| compound | symmetry | system | method | result |
|---|---|---|---|---|
| monoclinic Bi2NiHfO6 | P21/c | - | r2SCAN+U+rVV10 | D_calc 8.81 g/cm3; E_compound − E_competing phases 79 meV atom⁻¹ |
| hexagonal Ta2Zn4N | P63/mmc | - | DFT (r2SCAN) | atomic volume 14.1 Å³/atom |
| orthorhombic SrCu2PdO4 | Ama2 | - | r2SCAN+U | modulus of rigidity 78 GPa; elastic modulus (E) 201 GPa |
| orthorhombic MnAu6Zn | Cmcm | - | DFT (r2SCAN) | largest atomic magnetic moment 4.35 μB; magnetization 0.00 T; absolute spin polarisation at the Fermi level 0.00 %; FM stabilisation energy against the most favourable competing order -58 meV per magnetic atom |
| triclinic LiCuV2O6 | P-1 | - | r2SCAN+U | D_calc 3.94 g/cm3 |
| rhombohedral Sr5O3 | R-3m | - | DFT (r2SCAN) | ΔEf -2.11 eV per atom |
| monoclinic In3O4 | C2/c | - | DFT (r2SCAN) | atomic volume 13.6 Å³/atom |
| YScZrO5 | Cmc21 | - | DFT (r2SCAN) | atomic volume 14.6 Å³/atom |
| triclinic Cr2Sn2S5 | P-1 | - | r2SCAN+rVV10 | largest atomic magnetic moment 2.63 μB; magnetization 0.00 T; FM stabilisation energy against the most favourable competing order -61 meV per magnetic atom |
| cubic Ni2SnO4 | Fd-3m | - | r2SCAN+U | calculated band gap 1.31 eV |
| orthorhombic (O2)Al2F8 | Immm | - | r2SCAN+rVV10 | ΔEf -2.52 eV per atom |
| orthorhombic Mn2FeP | Pmmm | - | DFT (r2SCAN) | modulus of rigidity 68 GPa; elastic modulus (E) 169 GPa |
| monoclinic P3N5(100) surface | P21/c | - | DFT-PBEsol | surface formation energy 0.89 J/m^2 |
| monoclinic Zn2BeIn4Te9 | C2 | - | r2SCAN+rVV10 | modulus of rigidity 19 GPa; elastic modulus (E) 47 GPa |
| CsPbBSe3 | Pnma | no spin | r2SCAN+rVV10 | D_calc 4.92 g/cm3; cohesive energy 3.73 eV per atom |
| Mo7B2 | Pmmn | - | DFT (r2SCAN) | D_calc 9.64 g/cm3; E_compound − E_competing phases 9 meV atom⁻¹; cohesive energy 5.98 eV per atom; electronic DOS g(EF) 0.48 per eV per atom |